Computed values

With rev-vdW-DF2, we obtain for WNb in Fd-3m (on the lattice of TaNb) a N(E) within ~0.2 eV of EF of 0.782 states/eV per atom and a mean magnitude of the group velocity on the Fermi surface of 6.269 10⁵ m/s.
Calculations on Ba2MgAl7 in P-4m2 (constrained to the Ba2ZnAl7 lattice) with OFR2 (remark: doubtful) yield a N(E) within ~0.2 eV of EF of 0.269 states/eV per atom.
Calculations on Ta3PtN in Pmmm (on the lattice of V3PtN) with optB86b-vdW yield a N(E) within ~0.2 eV of EF of 0.597 states/eV per atom.
With DFT (LDA), we obtain for Ti2TaZrN4 in I4/mmm (on the lattice of Ti2TaNbN4) a N(E) within ~0.2 eV of EF of 0.400 states/eV per atom.
With DFT (PBEsol), we obtain for W2IrRu in P4/mmm a N(E) within ~0.2 eV of EF of 0.761 states/eV per atom, a mean magnitude of the group velocity on the Fermi surface of 5.569 10⁵ m/s, a G_VRH of 171.4 GPa, a polycrystalline Young's modulus (Hill) of 441.7 GPa, a C11 of 656.0 GPa and a C12 of 124.7 GPa.
Calculations on Co2ZnGe2 in P-3m1 with HSEsol yield a N(E) within ~0.2 eV of EF of 0.380 states/eV per atom.
Calculations on hexagonal ZrO in P-62m (+1.8% shear strain between [0001] and [1-100]) with BEEF-vdW yield a N(E) within ~0.2 eV of EF of 0.041 states/eV per atom, a strain energy of 1.641 meV atom⁻¹ and a σ_shear of 2.217 GPa.
Calculations on T′-La2PdO4 with PBEsol+SOC yield a N(E) within ~0.2 eV of EF of 0.459 states/eV per atom.
Calculations on Ta7In in Fm-3m (constrained to the Zr7In lattice) with MS-B86bl (remark: doubtful: the average over energy may be far from the value at the Fermi level itself, and can even change the other way) yield a N(E) within ~0.2 eV of EF of 1.373 states/eV per atom.
Calculations on TaNbPd4 in Pmmm with DFT (LDA) yield a N(E) within ~0.2 eV of EF of 0.632 states/eV per atom.
Calculations on ScPtRhZn in I-4m2 with SCAN+rVV10 yield a N(E) within ~0.2 eV of EF of 0.353 states/eV per atom and a mean magnitude of the group velocity on the Fermi surface of 4.360 10⁵ m/s.
Calculations on SrMgZrPt2 in I-4m2 with LDA+SOC yield a N(E) within ~0.2 eV of EF of 0.736 states/eV per atom.